Calculated properties

Crystal	Symmetry	Functional	Spin magnetization [T]
CrPaZrO6	P-31c	r2SCAN+SOC	0.31
tetragonal VMn4Ni15	P4/mmm, No. 123	r2SCAN+SOC	1.15
tetragonal FeNi9Si2	P4/mmm, No. 123	r2SCAN+SOC	0.57
TiCoNiGa	F-43m	r2SCAN+SOC	0.47
LaCo2Zn	R3m	r2SCAN+SOC	0.45
CuGaCr4Se8	F-43m	r2SCAN+SOC	0.48
cubic Bi25FeO40	P23, No. 195	r2SCAN+SOC	0.05
cubic Y4FeGa12	Im-3m, No. 229	r2SCAN+SOC	0.08
tetragonal V2MnNi9	P4/mmm, No. 123	r2SCAN+SOC	0.47
cubic FeRuIrSi	F-43m, No. 216	r2SCAN+SOC	1.04
haydeeite (Cu3Mg(OH)6Cl2)	-	r2SCAN+SOC	0.18
monoclinic LiTiI4	P2/m, No. 10	r2SCAN+SOC	0.06
Fe4Ni3	I4/mmm	r2SCAN+SOC	2.01
tetragonal ZrMoO4	I4_1/amd, No. 141	r2SCAN+SOC	0.37
MoFe5	F-43m	r2SCAN+SOC	1.78
CaFe3Si2	P63/mmc	r2SCAN+SOC	0.73